crystal	symmetry	case	functional	electron work function [eV]
Mg3PdAl3Ge2	P-62m	(10-10) surface, 11.7 Å film	DFT-HSE06	3.86
Zr4CoPt(101) slab	No. 124	slab thickness = 8.3 Å	DFT (LDA)	3.25
Ta2CoSi2(100) slab	No. 12	slab thickness = 8.4 Å	DFT-HSE06	4.22
Ti3Zn2Ga(100) slab	No. 65	slab thickness = 4.0 Å	DFT-r2SCAN	3.90
VIrCoAl	F-43m	(110) surface, 8.3 Å film	DFT (LDA)	5.05
LuPb2(001) slab	No. 139	slab thickness = 11.0 Å	r2SCAN+SOC	4.49
HfTiGe4(110) slab	No. 12	slab thickness = 8.9 Å	DFT-HSE06	4.35
TaRhAl2(110) slab	No. 123	slab thickness = 12.4 Å	DFT-r2SCAN	4.49
CoAuSn4	-	(10-10)-oriented film, slab thickness ca. 8 Å, Miller indices {211} referred to the underlying cubic lattice	HSE12s	4.49
La2Cu6P3(10-10) slab	No. 189	slab thickness = 18.5 Å	DFT-r2SCAN	2.74
Ti6Ga2C(111) slab	No. 225	slab thickness = 14.0 Å	DFT-PBEsol	4.29
Au3Ag4In2(100) slab	No. 12	slab thickness = 8.8 Å	DFT-r2SCAN	4.23
LaAuCuGa2(110) slab	No. 129	slab thickness = 4.3 Å	DFT-PBEsol	4.02
Ca2N2S(010) slab	No. 15	slab thickness = 7.7 Å	TM	2.86
Hf4ZrRh(110) slab	No. 123	slab thickness = 4.5 Å	DFT-PBEsol	3.99
Sc3GeS2(11-20) slab	No. 164	slab thickness = 5.6 Å	r2SCAN+SOC	3.73